Simulation summary

Formula	Symmetry	System	Method	Remark	Result
Ca3SnTa4O14	R-3m	-	PBE0	doubtful: it includes the strain energy of another functional's geometry	mixing energy relative to Ca2Ta2O7 and Sn2Ta2O7 in the Fd-3m structure -4.322 meV per atom
NbAs	I41md	(100) surface, 5.2 Å film	GGA-PBEsol	-	WF 4.61 eV
Ge3Si7	Imm2	-	PET-OMat-S (machine-learned potential)	-	B0 77 GPa
Si3C2Ge	I-4m2	(100) face, thickness t = 6.5 Å	GGA-PBEsol	-	average nearest-neighbor distance 1.946 Å; film thickness t from the outermost nuclear positions 5.725 Å; closest atom–atom distance 1.824 Å
Mg3Au	P6_3/mmc	(0001) face, thickness t = 4.2 Å	GGA-PBE	-	computed band-gap energy 0.00 eV
SbVTe4	-	nanosheet	HSE	-	computed band-gap energy 0.00 eV
NaSn2As2	R-3m	(11-20) face, thickness t = 8.1 Å	GGA-PBEsol	-	N(E) within ~0.2 eV of EF 0.595 states/eV per atom
GaVGe2	P3m1	-	PET-OMat-S (machine-learned potential)	-	lowest zone-center optical phonon frequency (negative if imaginary) 24.73 cm^-1
wurtzite GaN	P63mc	Si substituting for Ga, 12.5% Si	GGA-PBEsol	-	length of lattice vector a 3.172 Å; c-axis lattice parameter 5.196 Å; average nearest-neighbor distance at the 4-coordinate dopant site 1.794 Å; relative change in mean atomic volume -0.290 %
B2NP	Cm	neutral V_P center (site 2 of 3), 36-atom host supercell, chemical potentials taken from the elemental phases	PET-OMat-S (machine-learned potential)	-	defect formation energy 2.53 eV
NiWO4	P2/c	(001) surface, 9.8 Å film	SevenNet-l3i5 (machine-learned potential)	not the ground state	surface energy 1.20 J/m²
SnGe2Se2Te	P3m1	(11-20) surface, 6.2 Å film	HSEsol	-	computed lowest direct band-gap energy E_dir 1.308 eV
Sc4AlGaN6	C2/m	(010) surface, 4.6 Å film	r²SCAN+D3(BJ)	-	WF 3.05 eV
HfZr2TiO8	Pm	neutral Zr vacancy (site 1 of 2), 24-atom cell, from the pure elements	GGA-PBEsol	-	defect formation energy 14.07 eV
Ga2AlPAs2	Cm	Cd_Al center, -1% biaxial strain in the (001) plane (indexed on the ordered cell), 16.7% Cd doping	GGA-PBEsol	-	computed largest gap near EF 1.075 eV; computed highest occupied to lowest unoccupied eigenvalue gap 0.000 eV
Sn3SiGeC3	P3m1	-	GGA-PBEsol	-	formation energy 0.43 eV/atom
TaNbAsP	Imm2	-	GGA-PBEsol	-	formation energy -0.86 eV/atom
SnSi3O8	C2/m	-	HSE06@PBE	-	computed band-gap energy 5.47 eV
BaLa2ZrO6	P2_1/c	-	MACE-MPA-0 (machine-learned potential)	-	shear modulus (VRH average) 39.12 GPa; E_VRH 102.0 GPa; Poisson's ratio (Voigt–Reuss–Hill average) 0.304; polycrystalline longitudinal sound velocity 4.920 km s⁻¹; transverse acoustic velocity vT in polycrystalline form 2.613 km s⁻¹; elastic-constant Debye temperature TD 335.1 K
VCoSi	F-43m	(110) surface, 5.7 Å film	GGA-PBEsol	-	WF 4.50 eV
Ti2NbN3	I4/mmm	-	r²SCAN	-	formation energy -1.70 eV/atom
WAsI	Pm	-	PET-OMAD-S (machine-learned potential)	doubtful: it includes the strain energy of another functional's geometry	formation energy 0.18 eV/atom
TiCoGe2Si2	R3m	neutral Ti interstitial, 24-atom cell, from the pure elements	optB88-vdW	doubtful: it includes the strain energy of another functional's geometry	defect formation energy 0.54 eV
PtCuO2	Pmna	-	GGA-PBE	-	N(E) within ~0.2 eV of EF 0.536 states/eV per atom